Calculated properties

| Crystal | Symmetry | System | Method | Remark | Result |
|---|---|---|---|---|---|
| AlGaO<sub>3</sub> | R3 | - | LAK | doubtful: it includes the strain energy of another functional's geometry | formation enthalpy -2.67 eV per atom |
| KLaO<sub>2</sub> | R-3m | +3.6% biaxial strain in (10-10), no Poisson relaxation | PBE | - | electron effective mass m* 0.48 m0 |
| Ge<sub>2</sub>N<sub>4</sub>Si | Cc | biaxially strained by -1.5% in the (001) plane | PBEsol | - | longest center-to-vertex distance in the Si coordination polyhedron 1.773 Å; out-of-plane strain normal to (001) 0.954 % |
| AlAs<sub>2</sub>Ga<sub>2</sub>Sb | Imm2 | -1.5% uniaxial strain parallel to [100] | PBEsol | - | calculated band-gap energy 0.35 eV |
| BaMgOS | Cmcm | - | MACE-MPA-0 (machine-learned potential) | - | Voigt–Reuss–Hill shear modulus 30.31 GPa; Young's modulus (Voigt–Reuss–Hill average) 76.61 GPa; Poisson's ratio (Voigt–Reuss–Hill average) 0.264; v<sub>L</sub> (polycrystal) 4.772 km s⁻¹; v<sub>t</sub> (polycrystal) 2.702 km s⁻¹; elastic-constant Debye temperature T<sub>D</sub> 324.4 K |
| AlInN<sub>3</sub>Sc | P3m1 | - | PBE | without LO-TO splitting | highest-frequency Γ mode without LO–TO splitting 646 cm^-1 |
| Ga<sub>2</sub>InO<sub>6</sub>Sc | P3m1 | at 2 GPa | PBEsol | - | static k value 19.9 |
| Be<sub>3</sub>CdHgSe<sub>5</sub> | Imm2 | under uniaxial strain of +2.4% in the [100] direction, other dimensions fixed | PBE | - | electron effective mass m* 0.13 m0 |